4H-SiC, sulfur–nitrogen complex (SC–NC), most stable geometry for each charge state by DFT-HSE06 (remark: not checked against measurements) → formation enthalpy change ΔH<sub>f</sub> of the defect (q = +1, E<sub>F</sub> = E<sub>VBM</sub>) at -1.5% hydrostatic volumetric strain 197 meV, formation enthalpy change ΔH<sub>f</sub> of the defect (q = +1, E<sub>F</sub> = E<sub>VBM</sub>) at +1.5% hydrostatic volumetric strain -197 meV, change in defect formation energy at -2% biaxial strain in the (001) plane for charge state +1, with the Fermi level at the VBM 630 meV, change in defect formation energy at +2% biaxial strain in the (001) plane for charge state +1, with the Fermi level at the VBM -748 meV, ΔE<sub>form</sub> (-1% strain, uniaxial stress ∥ [100], q = +1, E<sub>F</sub> at VBM, most stable orientation) 135 meV, ΔE<sub>form</sub> (+1% strain, uniaxial stress ∥ [100], q = +1, E<sub>F</sub> at VBM, most stable orientation) -154 meV